Calculated properties

formula & space group & system & theory & remark & result \\
\hline
gaseous Mo(SiH3)Cl4 & - & - & ωB97X-D3(BJ) & - & electric dipole moment 1.53 D \\
hydroxylated m-ZrO$_{2}$($\bar{1}$11), bridging OH coverage 4.5 nm⁻² & - & reaction O-H* + MoO2Cl2 → O-MoO2Cl* + HCl at a full inhibitor layer of trimethoxy(propyl)silane (bound by Si(nPr)(OMe)3 + H* → SiC5H13O2* + CH4O; 2.3 per nm²), less one molecule per cell,, supercell area 1.33 nm², p$_{gas}$ = 10 Pa & transition-state theory on ωB97M-V//r2SCAN+rVV10 & not checked against measurements; with estimated vibrations & Arrhenius activation energy of the gaseous product's desorption step, 400 °C 0.34 eV; log10(k$_{des}$/s⁻¹) of the gaseous product at 400 °C 12.7 \\
CH3CH2CH2CH adsorbed on W(110) & - & - & optB88-vdW//rev-vdW-DF2 & the same calculation in rev-vdW-DF2 missed its lab check & E$_{f}$ (vs. CH$_{4}$(g), H$_{2}$(g)) 1.70 eV \\
fluorinated wurtzite ZnO(10$\bar{1}$0) with 11.9 F/nm² & - & ligand transfer F* + SiCl3(CH3) → Cl* + SiFCl2(CH3), which hands Cl to a top Zn atom (originally bonded to 4 F and 1 O), cell area 1.34 nm² & r2SCAN+rVV10 & the surface is metastable, as it has a lower form & atomic charge of the reacting Zn atom at the transition state from Bader analysis 1.42 e; atomic charge of the reacting F atom at the transition state from Bader analysis -0.87 e; atomic charge of the reacting Si atom at the transition state from Bader analysis 2.98 e; atomic charge of the reacting Cl atom at the transition state from Bader analysis -0.67 e \\
SeZn & F$\bar{4}$3m, #216 & anti-phase boundary on the (110) plane, one fault every 30 Å, translated parallel to the plane from the ideal position, stretched 2% along both in-plane axes & TASK on r2SCAN geometries & not checked against measurements & calculated bandgap narrowing 1.417 eV; valence band edge shift with respect to the perfect crystal 0.804 eV; ΔE$_{c}$ relative to the perfect crystal (positive = higher in energy) -0.613 eV \\
Si(111):H with one H per top Si & - & etch step (*Si)SiH2(OH) → *Si(OH) + SiH2(g) (SiH2 leaving), cell area 1.15 nm² & ωB97M-V//r2SCAN+rVV10 with a CCSD(T) cluster correction & r2SCAN+rVV10 missed its lab check on barriers; the products lie above the transition state; the saddle covers only part of the step & ΔE‡ 2.03 eV \\
first transition state in the aqueous cleavage of the Si-O bond of Si(OSi(OH)3)(OH)2-OSi(OH)3 (a cluster model of SiO2) by HF2⁻ & - & 3 further explicit waters, etchant at 1 mol/L, associative path; at this point: Si-F forms and H transfer & B3LYP-D4/C-PCM & - & interatomic distance r(Si-O) for the bond to the departing group 1.649 Å; magnitude of the unstable-mode frequency 168 cm⁻¹; r(Si–F, forming) 2.068 Å; angle between the forming bond and the leaving-group bond 86 deg \\
a-MgSiO$_{3}$ & - & reaction Si-O + NH3 → Si-NH2 + H-O of one molecule with one Si-O bond, one bond chosen as representative, 1.63 Å long, coordination 4 O at the attacked Si and 2 Si at the leaving O, angle at that O 125° & rev-vdW-DF2 on r2SCAN+rVV10 geometries & the same calculation in r2SCAN+rVV10 missed its lab check on reaction energies; a learned potential made the glass; other bonds change too; the search is unsure in glasses with a metal & ΔE$_{rxn}$ (vs. free molecule + empty glass, negative = favourable) 1.73 eV \\
reaction PO$_{2}$H(g) + e⁻ → H⁺(g) + PO$_{2}$⁻(g) + e⁻ & - & - & r2SCAN-D4//ωB97X-D3(BJ) & not checked against measurements & thermochemical onset at 0 K 13.76 eV \\
a-As$_{2}$Se$_{3}$ & - & reaction As-As + H2O → As-OH + H-As of one molecule with one As-As bond, at one 2.48 Å bond picked as typical, with the attacked As bonded to 2 Se and 1 As, and the leaving As to 2 Se and 1 As at angles of 87° and 88° to the bond, before the molecule comes & r2SCAN+rVV10 & a learned potential made the glass & QTAIM charge of the attacked As center 0.36 e; Bader charge on the leaving As atom 0.33 e \\
Mo(110), with half a layer of O in threefold hollows (2×1) & - & etch step *Mo + *OH + HF(g) → *Mo-F + H2O(g) (HF turning OH into H2O; once the site has reacted with 1 HF), 1.12 nm² cell & RPBE//r2SCAN+rVV10 & not checked against measurements; a better way to the gas may need less & E$_{des}$ of the gaseous product 0.07 eV \\
amorphous InGaZnO4 & - & In atom (with a share of the trapped electrons; neighbours O at 2.08, 2.18, 2.21 and 2.27 Å; nearest metal Zn at 3.02 Å; 1.75 Å from the defect) at an O vacancy (charge 0; the missing O was bonded to 3 In; nearest metals In at 1.7 Å, In at 1.8 Å, In at 2.1 Å, Zn at 3.1 Å and In at 3.2 Å) & LAK on r2SCAN geometries & such values missed their lab check, which had only other elements; a learned potential made the glass & indium-115 quadrupolar coupling C_Q 351 MHz; electric field gradient asymmetry parameter 0.76 \\